Formula  Symmetry  Method  Average bond length from Cl to its 6 closest atoms [angstrom]  Average bond length from Br to its 6 closest atoms [angstrom]
RbKTl2Br3Cl  Pm  HSE06  3.316  3.384